Calculated properties

| crystal | case | functional | remark | result |
|---|---|---|---|---|
| near-interfacial O_i defect in an a-Al2O3/a-InGa3Zn2O8 stack | 1.9 Å into the amorphous InGa3Zn2O8 from interface 1, bonded to 2 Ga + 1 Zn at charge +1, bonded to 1 Ga + 1 In + 1 Zn at charge -2, Fermi level at the VBM of amorphous InGa3Zn2O8, against O2 molecules | r2SCAN | one site in one model; its depth differs with its charge; not checked against measurements | formation energy (q = -1) 2.13 eV |
| Al(hfac) adsorbed on Al-terminated θ-CuAl2(001) precovered with 8.2 F per nm² | 1.83 nm² cell, hfac: hexafluoroacetylacetonate | rev-vdW-DF2 | this method missed its lab check on clean surfaces; the surface itself rearranges; may include a further rebuilding of the surface | formation energy (reference states: Al(s), H2O(g), CH4(g), HF(g), H2(g)) 7.27 eV; adsorption energy relative to that on the clean surface (positive = destabilized) 0.30 eV |
| O vacancy near the interface of HfO2/SiO2 on the Si(001) substrate | 3.6 Å into the amorphous HfO2 from interface 3, the second interface of SiO2 with HfO2, at a site bonded to 3 Hf, Fermi level at the VBM of Si, against O2 molecules | HISS | one site in one model; not converged with the cell's size; a lower structure may be missing; not checked against measurements | formation energy (q = +2) 5.29 eV |
| missing O atom near the interface of amorphous Y2O3 with amorphous SiO2 | 4.3 Å into the a-Y2O3 layer from interface 1, bonded to 3 Y, E_F at E_V(a-Y2O3), reference: O2 molecules | HISS | one site in one model; not checked against measurements | formation energy (q = +1) 1.78 eV; formation energy (q = 0) 6.68 eV |
| interstitial O near the SiO2/Si(111) interface | depth 5.6 Å in amorphous SiO2 measured from interface 2, 2 Si bonds in the 0 charge state, 2 Si bonds in the -2 charge state, E_F at VBM(Si), chemical potential from isolated O2 | HSE06 | one site in one model; the defect moves or rebonds away from this site; its depth differs with its charge; not checked against measurements | formation energy (q = -2) 1.60 eV |
| interstitial H near the interface of SiO2 on GaN(1-100) | 4.6 Å into the amorphous SiO2 from interface 1, bonded to 1 O at charge +1, bonded to 1 Si at charge -1, Fermi level at the VBM of GaN, against H2 molecules | HSE06 | one site in one model; its depth differs with its charge; not checked against measurements | formation energy (q = +1) -2.20 eV; formation energy (q = -1) 4.96 eV |
| near-interface C_Si defect in SiO2/4H-SiC(1-100) | 1.3 Å into the amorphous SiO2 from interface 1, at a site bonded to 4 O, Fermi level at the VBM of 4H-SiC, against graphite and Si | HSE06 | one site in one model; not checked against measurements | formation energy (q = +1) 7.09 eV; formation energy (q = 0) 6.72 eV |
| SiH2CH3 on CO-covered, Si-terminated CoSi2(111) (CO coverage 3.6 nm⁻²) | surface cell area 1.12 nm² | r²SCAN+rVV10//rev-vdW-DF2 | the same calculation in rev-vdW-DF2 missed its lab check on clean surfaces | formation energy referenced to gas-phase CH4, SiH4 and H2 -0.67 eV; adsorption energy relative to that on the clean surface (positive = destabilized) 0.08 eV |
| Ir(100) with adsorbed CHCH2CO | - | optB88-vdW//rev-vdW-DF2 | the same calculation in rev-vdW-DF2 missed its lab check | formation energy referenced to gas-phase CH4, H2O and H2 2.46 eV |
| HfH(NH2)Cl on the Hf/N-terminated (100) surface of HfN | - | rev-vdW-DF2 | this method missed its lab check | formation energy referenced to solid Hf and gas-phase HCl, NH3 and H2 -4.11 eV |
| CH(O)CHCHCH2CHCH ring adsorbed on Rh(100) | - | RPBE//rev-vdW-DF2 | the same calculation in rev-vdW-DF2 missed its lab check | formation energy referenced to gas-phase H2O, CH4 and H2 7.52 eV |
| Co(CH3N(CH2)CH2CH2N(CH3)CH3) adsorbed on Al/Co-terminated CoAl(110) precovered with 5.5 AlCl per nm² | surface cell area 0.91 nm² | RPBE//rev-vdW-DF2 | the same calculation in rev-vdW-DF2 missed its lab check on clean surfaces; an adsorbed state may be short-lived | formation energy referenced to solid Co and gas-phase CH4, NH3 and H2 9.61 eV; adsorption energy relative to that on the clean surface (positive = destabilized) 1.66 eV |